Compound & Case & Functional & Remark & Position of the 0/-1 charge transition level relative to the valence-band maximum of 4H-SiC [eV] \\
\hline
a Si vacancy with 2 N in place of 2 C beside it near the interface of SiO2 on the polar faces of 4H-SiC & 3.2 Å into the 4H-SiC from interface 1, the Si face, (0001), of 4H-SiC against SiO2 & HSE06 & one site in one model; a broken-symmetry spin state; this method missed its lab check & 1.41 \\